Calculated properties

At the RPBE level, a symmetric Σ = 11 [1-10] tilt boundary on the (113) plane of b.c.c. Mo (remark: not checked against measurements) shows a work of separation of 3.97 J/m². At the PBEsol level, the (22-45) twin boundary in WC-type MoP (remark: not checked against measurements) shows a work of separation of 3.34 J/m². At the RPBE level, the Σ79 (10 7 3)[-111] symmetric tilt grain boundary in fcc Cu (remark: not checked against measurements) shows a work of separation of 1.92 J/m². At the RPBE level, the Σ99(771)[1-10] symmetric tilt CSL boundary in face-centred cubic Al (remark: not checked against measurements) shows a work of separation of 1.47 J/m². At the PBEsol level, the Σ3 (22-1)/(001)[1-10] asymmetric tilt grain boundary in fluorite CoSi2 (remark: not checked against measurements; may include another fault beside the boundary; a lower structure may exist; may not be converged) shows a work of separation of 3.66 J/m². At the r²SCAN level, the Σ11 (441)/(-2-25)[1-10] asymmetric tilt grain boundary in rock-salt MgO (remark: not checked against measurements) shows a work of separation of 2.44 J/m². According to r²SCAN, the Σ27 (115)[1-10] symmetric tilt grain boundary in CsCl-type RhAl (remark: not checked against measurements) has a work of separation of 3.57 J/m². At the r²SCAN level, the Σ17 (334)[1-10] symmetric tilt grain boundary in bcc Ta (remark: not checked against measurements; a lower structure may exist; may depend on the cell's size) shows a work of separation of 4.54 J/m².